{"compound": "α-Al2O3", "space_group": "R-3c", "system": "Cl on O's site next to F on O's site, charge -1, spin 1/2, about C1 symmetry, nucleus: Cl with 4 Al at 2.20 to 2.43 Å and 1 F at 2.37 Å, part of the defect, 2.43 Å from the atom with the most spin", "method": "HSE06", "remark": "this charge is never the stable one; the isotropic part lacks core polarization; in a test radical the isotropic part was over 25% off the all-electron value", "³⁵Cl principal hyperfine coupling constant of smallest magnitude [MHz]": 18.4, "³⁵Cl A-tensor eigenvalue with the middle absolute value [MHz]": 18.7, "³⁵Cl HFC tensor principal component (largest in magnitude) [MHz]": 22.9}